YSbO4 (P-1) was studied in DFT-r2SCAN, where its mean Bader basin volume (Y) equals 12.4 Å³, its mean Bader basin volume (Sb) equals 9.0 Å³ and its mean Bader basin volume (O) equals 13.4 Å³.

Within DFT-r2SCAN, Hf5NiRu4 (P4/mmm) is found to have a states at Fermi level with spin-orbit coupling of 0.31 per eV per atom and a cohesive energy with spin-orbit coupling of 6.67 eV/atom.

Within r2SCAN+U, CuCrF6 (P-1) is found to have a nearest neighbours (Cr–F) of 1.80 Å and a nearest neighbours (Cu–F) of 1.88 Å.

Ba2InP2 (Cmc21) was studied in r2SCAN+rVV10, where its volume equals 32 Å³ per atom.

ZrBe13 (Fm-3c) was studied in DFT-r2SCAN, where its colour CIELAB (L*) equals 75, its colour CIELAB (a*) equals -2, its colour CIELAB (b*) equals -1 and its colour CIELAB (C*) equals 3.

RbVF4 (C2/c) was studied in DFT-HSE06, where its calculated band gap equals 3.5 eV.

CaAl2GeO6 (R-3) was studied in DFT-HSE06, where its calculated band gap equals 6.6 eV.

MgHg2F6 (P42/mnm) was studied in r2SCAN shifted to the HSE06 gap, where its refractive index at 589 nm (across c) equals 1.62 and its refractive index at 589 nm (along c) equals 1.65.

TlGeCl3 (P21/m) was studied in r2SCAN+rVV10, where its electrons per atom (filled shells, Tl 6s) equals 2.0, its band centre from the valence band top (filled shells, Tl 6s) equals -3.21 eV, its electrons per atom (filled shells, Tl 6p) equals 0.7, its electrons per atom (filled shells, Ge 4s) equals 1.8, its band centre from the valence band top (filled shells, Ge 4s) equals -5.59 eV and its electrons per atom (filled shells, Ge 4p) equals 1.7.

Within r2SCAN+rVV10 shifted to the HSE06 gap, ordered InAs0.5P0.5 (P-4m2) is found to have a refractive index at 589 nm (across c) of 3.60 and a refractive index at 589 nm (along c) of 3.59.

Within DFT-HSE06, Ca2MgSn3Te6 (C2/m) is found to have a calculated least direct gap of 1.34 eV, a calculated band gap with spin-orbit coupling of 0.74 eV and a calculated least direct gap with spin-orbit coupling of 1.20 eV.

HfZn (Cmcm) was studied in DFT-r2SCAN, where its interband ε2 (0.5 eV) equals 38, its interband ε2 (0.75 eV) equals 33, its interband ε2 (1 eV) equals 25, its interband ε2 (1.25 eV) equals 19, its interband ε2 (1.5 eV) equals 18 and its interband ε2 (2 eV) equals 11.

K2WF6 (C2/m) was studied in r2SCAN+U shifted to the HSE06 gap, where its refractive index at long wavelengths equals 1.54, its electronic permittivity equals 2.39, its refractive index at 589 nm equals 1.56, its birefringence at long wavelengths equals 0.029, its birefringence at 589 nm equals 0.031 and its onset of direct absorption at 1 per μm equals 4.15 eV.

Within r2SCAN+U, K2ScCrO4 (P2/m) is found to have a mean Bader basin volume (K) of 16.1 Å³, a mean Bader basin volume (Sc) of 8.4 Å³, a mean Bader basin volume (Cr) of 8.4 Å³ and a mean Bader basin volume (O) of 13.4 Å³.

Within DFT-r2SCAN, Sr2Mg4AlSn3 (P-4m2) is found to have an electrons per atom (filled shells, Al 3p) of 2.8, a band centre from the Fermi level (filled shells, Al 3p) of -2.05 eV, an electrons per atom (filled shells, Sn 5s) of 1.7, a band centre from the Fermi level (filled shells, Sn 5s) of -7.37 eV, an electrons per atom (filled shells, Sn 5p) of 4.2 and a band centre from the Fermi level (filled shells, Sn 5p) of -2.05 eV.

Within DFT-r2SCAN, YSc2Cu3 (P4/mmm) is found to have an interband ε2 (0.5 eV) of 84, an interband ε2 (0.75 eV) of 50, an interband ε2 (1 eV) of 20, an interband ε2 (1.25 eV) of 11, an interband ε2 (1.5 eV) of 7.4 and an interband ε2 (2 eV) of 6.8.

Within r2SCAN+U, Na2LaCeTi4O12 (C2) is found to have a site moments (Ce) of 0.90 μB.

TiCoCu (Cmcm) was studied in DFT-r2SCAN, where its colour CIELAB (L*) equals 82, its colour CIELAB (a*) equals -2, its colour CIELAB (b*) equals 2 and its colour CIELAB (C*) equals 2.

Within DFT-r2SCAN, La3Zn4Al4 (Immm) is found to have a net magnetic moment of 0.1 μB per atom.

Zn2NiSeO6 (C2/c) was studied in DFT-HSE06, where its calculated band gap equals 2.6 eV.

PtRhS4 (C2/m) was studied in r2SCAN+rVV10, where its plasma frequency equals 3.49 eV, its rms Fermi velocity equals 5.49 ×10⁵ m/s, its resistivity times mean free path equals 23.2 ×10⁻¹⁶ Ω m², its lowest plasma frequency equals 2.71 eV, its highest plasma frequency equals 3.98 eV and its resistivity times mean free path along best axis equals 17.5 ×10⁻¹⁶ Ω m².

Ba2InSbO (P21/m) was studied in r2SCAN+rVV10, where its bulk modulus equals 36 GPa.

K4Sn3Se8 (Ccce) was studied in r2SCAN+rVV10, where its hole mass (along c) equals 1.8 m_e, its hole mass (along a) equals 2.0 m_e and its hole mass (along b) equals 16 m_e.

YCuS2 (P3m1) was studied in DFT-r2SCAN, where its distance to the next valence band equals 0.00 eV.